Calculations on vanadium at a substitutional site in c-elemental silicon (charge 0, spin 1/2, about D2d symmetry, nucleus: Si with 4 Si at 2.36 Å, 5.94 Å from the atom with the most spin, mean of 4 alike) with PBEsol on HSE06 geometries (remark: the ground state is unsure; not a gapped ground state in this method; sensitive to the k-mesh; the isotropic part lacks core polarization) yield a Si-29 contact hyperfine constant of 2.16 MHz and a b(²⁹Si) (A∥ = a + 2b) of 0.39 MHz.